| formula | space group | functional | density of states at the Fermi level [per eV per atom] |
|---|---|---|---|
| CoGaHf | P-62m | r2SCAN meta-GGA | 0.58 |